Calculated properties

At the DFT-PBE level, EuMnO₂ (R3̄m, no. 166) (+2% biaxial strain in the (0001) plane) (remark: not the ground state) shows a unit-cell edge length a of 3.490 Å, a unit-cell parameter c of 15.78 Å, a density ρ of 7.148 g/cm3, an average nearest-neighbour interatomic distance of 2.374 Å, a minimum first-shell distance around O of 2.340 Å and a longest O–neighbour distance in the first coordination sphere of 2.477 Å.